Simulation summary

Within a mean-field microkinetic model on r²SCAN+rVV10//rev-vdW-DF2 (worse than guessing on published processes), thermal ALD of tungsten films on W(110) from WOF₄, with SiH(CH₃)₃ as the second reactant (doses: 10 Pa for 2 s then 100 Pa for 10 s, with 5 s purges) (remark: this model missed its lab check; saturation is unsure, as dense layers rebuild the surface; no growth of W, with solid C favoured; that may be false, as this functional puts deposition too far uphill; the outcome rests on a by-product's vapour pressure, which is very unsure) is found to have a net GPC (W, 200 °C) of 0.00 atoms/nm².